crystal & symmetry & method & result \\
\hline
Ba$_2$PdPuO$_6$ & #225 & r²SCAN & calculated minimum direct band gap 0.28 eV; calculated SOC-corrected band gap 0.35 eV \\
melilite-type Eu$_2$MnSi$_2$O$_7$ & - & r2SCAN+U & magnitude of C$_Q$(Mn) 26.7 MHz; highest NQR transition frequency for Mn 8.01 MHz; silicon electric field gradient (V$_{zz}$) 3.58 ×10²¹ V/m²; η of the EFG at Si 0.84 \\
Zr$_2$Co$_2$Sn & #127 & r²SCAN & Co–Co nearest-neighbor distance 2.39 Å; shortest Zr–Co distance 2.70 Å; shortest Co–Sn distance 2.86 Å \\
CuMnWO$_6$ & #102 & HSE & calculated minimum direct band gap 1.91 eV; calculated SOC-corrected band gap 1.51 eV \\